Calculated properties

Q: What does RPBE on rescaled r2SCAN geometries give for cleavage along a (111) plane decorated with H interstitials in Ir (space group Fm-3m, no. 225) (15.63 H per nm² or 1 per primitive cell of the plane, neutral cell, cut between atomic planes 2.22 Å apart)?
A: The change in relaxed cleavage energy per hydrogen atom (energy of segregation from the crystal to the cleaved surface, negative means embrittlement) is -1.37 eV and the relative change in relaxed cleavage energy compared with the pristine crystal is -80.4 %.